{"formula": "Y₂ScIn", "sg": "P4/mmm, #123", "xc": "r²SCAN", "EFG V_zz (In) [×10²¹ V/m²]": -2.73, "η of the EFG at In": 0.00, "In quadrupolar coupling constant C_Q (absolute value) [MHz]": 51.0, "highest In NQR frequency [MHz]": 8.50}
{"formula": "HfPdAl2", "sg": "P4/mmm", "xc": "r²SCAN", "EFG V_zz (Hf) [×10²¹ V/m²]": 12.0, "η of the EFG at Hf": 0.00, "Hf quadrupolar coupling constant C_Q (absolute value) [MHz]": 975, "highest Hf NQR frequency [MHz]": 209, "EFG V_zz (Pd) [×10²¹ V/m²]": 1.30, "η of the EFG at Pd": 0.00}